{"formula": "CdZnIn₄O₈", "sg": "F-43m", "xc": "rSCAN", "remark": "doubtful: it includes the strain energy of another functional's geometry", "ΔHf [eV atom⁻¹]": -1.72}